ScZrIrAg (F-43m), neutral Zr-on-Ag antisite, 32-site supercell, all Δμ = 0 relative to the elemental phases
functional: optB86b-vdW
remark: doubtful: it includes the strain energy of another functional's geometry
E_form: 0.48 eV